1. bixbyite indium sesquioxide, Ir at the In position, charge +1, spin 1/2, on the In site with 6 O at a mean 2.18 Å, about Ci symmetry, nucleus: In with 6 O at 2.11 to 2.29 Å, 3.35 Å from the atom with the most spin, mean of 2 alike: DD-PBE0 on HSE06 geometries (remark: the isotropic part lacks core polarization) isotropic hyperfine coupling constant a_iso for ¹¹⁵In 154 MHz, axial hyperfine parameter b for indium-115 (with A∥ = a + 2b) 7.32 MHz